DFT results

In experiments on Na (Im-3m), the C44 is 4.2 GPa (cubic, single crystal, 298 K, adiabatic). optB86b-vdW gives body-centered cubic sodium an elastic constant C$_{33}$ of 8.6 GPa, an elastic constant C$_{44}$ of 6.1 GPa and an elastic constant C$_{66}$ of 6.1 GPa.